Calculated properties

Task: estimate the r2SCAN meta-GGA result for HfPd₆Te in P4/mmm, No. 123.
Answer: electron occupation of the 5p subshell per tellurium atom 4.0 and DOS-weighted average of E − E_F over occupied Te 5p states -4.75 eV

Q: What does r2SCAN meta-GGA give for Li₂PdPtH₆ in R3̄, No. 148?
A: The electron occupation of the 4d subshell per palladium atom is 9.4, the DOS-weighted average of E − E_F over occupied Pd 4d states is -3.56 eV, the electron occupation of the 5d subshell per platinum atom is 8.9, the DOS-weighted average of E − E_F over occupied Pt 5d states is -4.83 eV, the electron occupation of the 1s subshell per hydrogen atom is 1.2 and the DOS-weighted average of E − E_F over occupied H 1s states is -6.29 eV.

Task: estimate the r2SCAN meta-GGA result for Zr₂Ir₅Al in Pbam, No. 55.
Answer: electron occupation of the 4d subshell per zirconium atom 3.0, DOS-weighted average of E − E_F over occupied Zr 4d states -3.53 eV, electron occupation of the 5d subshell per iridium atom 8.0, DOS-weighted average of E − E_F over occupied Ir 5d states -3.10 eV, electron occupation of the 3p subshell per aluminum atom 2.3 and DOS-weighted average of E − E_F over occupied Al 3p states -3.87 eV

Task: estimate the r2SCAN meta-GGA result for K₃CmO₃ in Imma, No. 74.
Answer: electron occupation of the 3p subshell per potassium atom 5.9, centre of gravity of the occupied K 3p states with respect to the top of the valence band -14.04 eV, Cm 6d orbital occupancy per atom 1.4, occupied Cm 6d band center relative to the VBM -2.39 eV, Cm 5f orbital occupancy per atom 7.1 and occupied Cm 5f band center relative to the VBM -1.12 eV

Q: What does r2SCAN meta-GGA give for BaRuAgP in P4/nmm, No. 129?
A: The electron occupation of the 5p subshell per barium atom is 6.0, the DOS-weighted average of E − E_F over occupied Ba 5p states is -14.20 eV, the electron occupation of the 4d subshell per ruthenium atom is 7.6, the DOS-weighted average of E − E_F over occupied Ru 4d states is -2.93 eV, the electron occupation of the 4d subshell per silver atom is 9.9 and the DOS-weighted average of E − E_F over occupied Ag 4d states is -4.78 eV.

Q: What does r2SCAN meta-GGA give for Sc6Ag2Al in Immm?
A: The electron occupation of the 3d subshell per scandium atom is 1.8, the DOS-weighted average of E − E_F over occupied Sc 3d states is -1.18 eV, the electron occupation of the 4d subshell per silver atom is 9.7, the DOS-weighted average of E − E_F over occupied Ag 4d states is -5.70 eV, the electron occupation of the 3p subshell per aluminum atom is 2.9 and the DOS-weighted average of E − E_F over occupied Al 3p states is -2.07 eV.

Task: estimate the r2SCAN+U result for Ag₂NiRhO₄ in P2/m, No. 10.
Answer: electron occupation of the 2p subshell per oxygen atom 5.0 and DOS-weighted average of E − E_F over occupied O 2p states -4.23 eV

Q: What does r2SCAN+rVV10 give for C₆H₄BrNO₂Pb in C2/c, No. 15?
A: The electron occupation of the 6p subshell per lead atom is 1.1, the centre of gravity of the occupied Pb 6p states with respect to the top of the valence band is -2.53 eV, the electron occupation of the 2p subshell per carbon atom is 2.7, the centre of gravity of the occupied C 2p states with respect to the top of the valence band is -5.18 eV, the electron occupation of the 2p subshell per oxygen atom is 4.7 and the centre of gravity of the occupied O 2p states with respect to the top of the valence band is -3.39 eV.

Task: estimate the r2SCAN meta-GGA result for LaZn2Ga5 in Immm.
Answer: electron occupation of the 5d subshell per lanthanum atom 2.2, DOS-weighted average of E − E_F over occupied La 5d states -2.87 eV, electron occupation of the 4f subshell per lanthanum atom 0.2, DOS-weighted average of E − E_F over occupied La 4f states -1.48 eV, electron occupation of the 3d subshell per zinc atom 9.9 and DOS-weighted average of E − E_F over occupied Zn 3d states -8.25 eV

Task: estimate the r2SCAN meta-GGA result for Ca₃Al₂P₄ in C2/c, No. 15.
Answer: electron occupation of the 3p subshell per aluminum atom 1.9, electron occupation of the 3p subshell per phosphorus atom 4.5 and centre of gravity of the occupied P 3p states with respect to the top of the valence band -2.17 eV

Q: What does r2SCAN+rVV10 give for HgIBr₃ in C2/m, No. 12?
A: The electron occupation of the 5d subshell per mercury atom is 9.9, the DOS-weighted average of E − E_F over occupied Hg 5d states is -6.78 eV, the electron occupation of the 5p subshell per iodine atom is 4.8, the DOS-weighted average of E − E_F over occupied I 5p states is -2.14 eV, the electron occupation of the 4p subshell per bromine atom is 5.4 and the DOS-weighted average of E − E_F over occupied Br 4p states is -2.65 eV.

Q: What does r2SCAN meta-GGA give for LiMg(NH₃)₂(BH₄)₃ in P6₃/m, No. 176?
A: The electron occupation of the 2p subshell per boron atom is 2.8, the centre of gravity of the occupied B 2p states with respect to the top of the valence band is -0.93 eV, the electron occupation of the 2p subshell per nitrogen atom is 4.4, the centre of gravity of the occupied N 2p states with respect to the top of the valence band is -3.82 eV, the electron occupation of the 1s subshell per hydrogen atom is 0.8 and the centre of gravity of the occupied H 1s states with respect to the top of the valence band is -2.78 eV.

Q: What does r2SCAN meta-GGA give for LiTiCoH₆ in F4̄3m, No. 216?
A: The electron occupation of the 3d subshell per titanium atom is 2.8, the centre of gravity of the occupied Ti 3d states with respect to the top of the valence band is -2.53 eV, the electron occupation of the 3d subshell per cobalt atom is 8.0, the centre of gravity of the occupied Co 3d states with respect to the top of the valence band is -3.31 eV, the electron occupation of the 1s subshell per hydrogen atom is 1.3 and the centre of gravity of the occupied H 1s states with respect to the top of the valence band is -5.84 eV.

Task: estimate the r2SCAN meta-GGA result for Pd₃PtGe₂ in Ibam, No. 72.
Answer: electron occupation of the 4p subshell per germanium atom 2.7 and DOS-weighted average of E − E_F over occupied Ge 4p states -4.64 eV

Task: estimate the r2SCAN meta-GGA result for K₇CaY₂B₁₅O₃₀ in R32, No. 155.
Answer: electron occupation of the 2p subshell per oxygen atom 5.0 and centre of gravity of the occupied O 2p states with respect to the top of the valence band -2.49 eV

Q: What does r2SCAN meta-GGA give for Y3ScS4 in Cmmm?
A: The electron occupation of the 4d subshell per yttrium atom is 2.2, the electron occupation of the 3d subshell per scandium atom is 1.9, the DOS-weighted average of E − E_F over occupied Sc 3d states is -3.25 eV, the electron occupation of the 3p subshell per sulfur atom is 4.7 and the DOS-weighted average of E − E_F over occupied S 3p states is -5.60 eV.